Simulation summary

[r2SCAN] Ba8Ca2F23Li6N (space group I4/mmm, No. 139): density = 5.00 g/cm³, energy above competing phases = 68 meV/atom, cohesive energy = 5.01 eV/atom
[r2SCAN] LiMo2O6 (space group P4_2/mnm, No. 136): density = 4.93 g/cm³, energy above competing phases = 70 meV/atom, cohesive energy = 5.44 eV/atom, states at Fermi level = 0.27 per eV per atom